DFT results

Within r2SCAN, CdTe (cadmium telluride) (#216) (pure shear stress on the (110) plane in the [001] direction) is found to have a shortest Cd-Te distance (among the unstrained crystal's neighbours, at the highest stress) of 2.84 Å and a longest Cd-Te distance (among the unstrained crystal's neighbours, at the highest stress) of 2.92 Å.